Simulation summary

| crystal | method | remark | result |
|---|---|---|---|
| Fdd2 Au₂O₃(110)/C2 BaTi₂O₅(101̄) heterojunction | r²SCAN+rVV10 with HSE06 band edges | - | VBM of Au₂O₃ relative to BaTi₂O₅ 0.585 eV; CBM of Au₂O₃ relative to BaTi₂O₅ -0.485 eV |
| I4/m Ba2CaWO6(112) on Ia-3 La2O3(110) | r²SCAN+rVV10 with HSE06 band edges | - | VBM of Ba₂CaWO₆ relative to La₂O₃ -0.793 eV; CBM of Ba₂CaWO₆ relative to La₂O₃ -1.46 eV |
| R3̄c NdAlO₃(101̄4)/I4̄2d CuInS₂(110) heterojunction | r²SCAN+rVV10 with HSE06 band edges | 4f levels left out | VBM of NdAlO₃ relative to CuInS₂ -3.00 eV; CBM of NdAlO₃ relative to CuInS₂ 1.49 eV |
| I4/mcm SrS₂(112)/F4̄3m GaAs(100) heterojunction | r²SCAN+rVV10 with HSE06 band edges | - | VBM of SrS₂ relative to GaAs -0.788 eV; CBM of SrS₂ relative to GaAs 0.282 eV |